Computed values

## Ag2SnS2Te in Cmc21, (100) surface, 12.3 Å film
LDA results
remark: doubtful: it includes the strain energy of another functional's geometry
surface energy σ: 0.3 J/m2

## Hg2ZnSTe2 in Cm, #8, neutral point defect V_S (next to 1 Hg and 3 Zn), pure-element reservoirs, 36-atom supercell
LDA results
remark: doubtful: it includes the strain energy of another functional's geometry
energy of formation: 2.0 eV